First-principles data

crystal & symmetry & system & experiment & functional & remark & result \\
\hline
galena (PbS) & Fm-3m & +0.8% uniaxial strain along [001] & unstrained PbS (Fm-3m): electron mass = 0.1 m_e & r²SCAN & - & mean electron mass 0.17 electron masses \\
MgBeO2 & P3m1 & under uniaxial strain of +1.5% in the [1-100] direction & - & GGA-PBEsol & - & static permittivity 11 \\
NiAl2 & Immm & -0.8% biaxial strain parallel to (001) & - & GGA-PBEsol & without LO-TO splitting & top optical phonon 459 cm⁻¹ \\
rubidium hexachlorostannate & Fm-3m & - & formation enthalpy = -1529 kJ/mol (single crystal, 298 K) & MACE-MPA-0+D3(BJ) (machine-learned potential) & - & energy of formation -1.8 eV per atom \\
tantala & C2/m & -0.5% biaxial strain parallel to (001) & - & optB88-vdW & - & mean electron mass 0.46 electron masses \\
LaNiSi & I41md & -2% biaxial strain parallel to (001) & - & MACE-MPA-0 (machine-learned potential) & - & volume 20 Å³ per atom \\
BaFePO5 & C2 & - & - & PBE+U & - & computed gap between filled and empty bands at the mesh's k-points, which can be wider than the band gap (0 if under 0.1 eV) 2.43 eV \\
IrRhCo2 & R-3m & - & - & GGA-PBEsol & - & density of states within about 0.2 eV of the Fermi level 1.391 states/eV per atom; mean Fermi velocity 3.569 10⁵ m/s; spin polarisation near the Fermi level -17.43 %; largest spin moment on one atom 1.742 μB \\
Cu2ZnZrSe4 & I-42m & - & - & r²SCAN & - & mean electron mass 0.63 electron masses \\
Mn4InAlC2 & P-6m2 & - & - & r²SCAN & - & density of states within about 0.2 eV of the Fermi level 0.417 states/eV per atom; spin polarisation near the Fermi level -59.08 %; largest spin moment on one atom 2.701 μB \\
Zr3Ag & Pm-3m & -0.5% biaxial strain in the (001) plane & - & EAM (force field) & - & lowest optical phonon at the zone centre (negative if imaginary) 118.9 cm⁻¹ \\
Mg2TlCd & F-43m & - & - & PBEsol+D3(BJ)-ATM & - & energy of formation 0.0 eV per atom \\
W2GeSi3 & Cmmm & under 5 GPa pressure & - & GGA-PBEsol & - & lattice constant a 4.533 Å; lattice constant b 7.856 Å; lattice constant c 9.068 Å; density 10.79 g/cm³; mean distance to the nearest neighbour 2.589 Å; shortest distance from Si to its first shell of neighbours 2.578 Å \\
Sn2BrI3 & P3m1 & - & - & PBE+D3(BJ) & - & elastic constant C13 8.89 GPa; elastic constant C33 18.44 GPa; elastic constant C44 6.22 GPa; Poisson's ratio (Hill average) 0.287 \\
MnZnTe2 & P-4m2 & +1.5% biaxial strain in the (001) plane & - & GGA-PBEsol & - & strain normal to the (001) plane -1.891 % \\
Fe2PtMn9 & P4/mmm & - & - & LDA & - & density of states within about 0.4 eV of the Fermi level 1.400 states/eV per atom \\